α-Al₂O₃ (space group No. 167), O interstitial next to Ge substituting for Al (Oᵢ–Ge_{Al}), charge -3, atom: O with 4 Al at 1.88 to 1.92 Å and 4 O at 2.12 to 2.44 Å, part of the defect; r²SCAN ΔSCF (remark: such values missed their lab check); O 1s core-level binding energy shift from the defect-free crystal -2.50 eV; initial-state contribution to the O 1s core-level shift relative to the perfect crystal -2.45 eV; final-state contribution to the O 1s core-level shift relative to the perfect crystal -0.05 eV
amorphous InGaZnO4 of low density (5.24 g/cm³), O atom (neighbours Zn at 1.83 Å (which has 4 O), Zn at 1.95 Å (4 O), In at 2.13 Å (5 O); 2.4 Å from the defect) at interstitial H (charge -1; as H on metal; nearest metals In at 1.8 Å, In at 1.9 Å, Zn at 2.8 Å, Zn at 3.0 Å and Zn at 3.3 Å); LAK ΔSCF on r²SCAN geometries (remark: not checked against measurements; a learned potential made the glass; usually not the lowest form at this charge; includes a lasting rearrangement of the glass; without the cell's charged background, about 0.2 eV higher per unit of positive charge); O 1s core-level shift (CLS) from the mean O binding energy in the pristine film -1.13 eV
amorphous InGaZnO_x (In/Ga/Zn molar ratio 1/2/1), O atom (neighbours Ga at 1.93 Å (which has 4 O), In at 2.18 Å (5 O), In at 2.24 Å (6 O), In at 2.24 Å (5 O); 2.46 Å from the defect) at an O vacancy holding one H (charge +1; as H on metal; the missing O was bonded to 1 In, 2 Ga and 1 Zn; nearest metals Ga at 1.8 Å, In at 2.0 Å, Ga at 2.5 Å, Zn at 2.6 Å and Ga at 3.7 Å); HSE06 ΔSCF on r²SCAN geometries (remark: not checked against measurements; a learned potential made the glass; without the cell's charged background, about 0.2 eV higher per unit of positive charge); O 1s core-level shift (CLS) from the mean O binding energy in the pristine film 0.96 eV
zircon (ZrSiO₄), silicon–oxygen divacancy (Va_{Si}–Va_{O}), charge -2, atom: O with 2 Zr at 1.92 to 2.02 Å, 1.7 Å from the defect; PBEsol ΔSCF on r²SCAN geometries (remark: such values missed their lab check); O 1s core-level binding energy shift from the defect-free crystal -2.68 eV
α-quartz SiO₂ (space group No. 154), H interstitial next to a vacant O site (Hᵢ–Va_{O}), charge +1, atom: O with 3 Si at 1.77 to 1.82 Å, 1.8 Å from the defect; PBEsol ΔSCF on r²SCAN geometries (remark: such values missed their lab check); O 1s core-level binding energy shift from the defect-free crystal 2.90 eV
SiO2 on Si(001) under 1.5% biaxial tension, O atom (bonded to 2 Si at 1.63 to 1.68 Å with an angle of 121°; 3.3 Å from the defect's centre; 0.5 Å into the Si from the interface) at a Si dangling bond (backed by three Si, a model of the Pb1 centre) (charge 0; spin moment 1 μB; 1.1 Å into the Si from the interface) in a stack; PBEsol ΔSCF on HSE06 geometries (remark: atoms' shifts narrowly missed their lab check; one small model of the interface; the mean of any spin-split line); E_B(O 1s, with defect) − E_B(O 1s, same atom without defect) -0.02 eV
pristine RuAl(110), O atom (bonded to C and Al, and to Al of the surface) of intact adsorbed AlMe2(OiPr), surface coverage 1.00 nm⁻²; PBEsol ΔSCF on r²SCAN+rVV10 geometries (remark: not checked against measurements; at best metastable, as a reacted form is lower); core-level O 1s binding-energy shift (relative to O bonded to C and Al in gaseous AlMe2(OiPr), after adding the adsorbate-free surface's work function) -0.46 eV
wurtzite AlN (space group No. 186), H interstitial next to O substituting for N (Hᵢ–O_{N}), charge 0, atom: O with 4 Al at 1.86 to 2.02 Å, part of the defect; HSE06 ΔSCF on r²SCAN geometries (remark: such values missed their lab check); O 1s core-level shift with respect to O_N in the +1 charge state -1.05 eV